Simulation summary

Calculations on Ag diffusion via vacancies in tantalum nitride (P-6m2) (Ta-substitutional, in a pair with V_Ta, rich limits at Δμi = 0 or zero vacancy formation energy, whichever is reached first, without other compounds) with optB86b-vdW on r2SCAN geometries (remark: the same calculation in r2SCAN missed its lab check; diffusion in real samples may be far faster) yield an activation energy for diffusion including vacancy formation in the tantalum-rich limit of 6.10 eV and an activation energy for diffusion including vacancy formation in the nitrogen-rich limit of 3.43 eV. With HSE, we obtain for P_B defect in a freestanding h-BN monolayer (remark: the conduction band edge is a weakly bound state; such values missed their lab check) a transition level ε(0/1+) measured down from the CBM of 5.14 eV. Calculations on gaseous SnCl2(OMe) (name: dichloro(methoxo)tin) with ωB97X-D3(BJ) yield a center-to-ligand d_min(Sn–Cl) of 2.317 angstrom, a maximum centre-to-ligand Sn–Cl distance of 2.334 angstrom, a Sn-O internuclear distance of 1.955 angstrom, a θ(Cl–Sn–Cl) of 108 deg, a min ∠Cl-Sn-O of 104 deg and a max. bond angle Cl-Sn-O of 106 deg. With GGA-PBEsol, we obtain for polar orthorhombic (Pca21) Hf0.5Zr0.5O2 (clamped to the polar phase's (001) plane at +3% biaxial strain, in its own lowest orientation, one quasi-random Hf16Zr16O64 cell) (remark: not checked against measurements) a relative energy with respect to the ferroelectric Pca2_1 film of -19.4 meV per formula unit.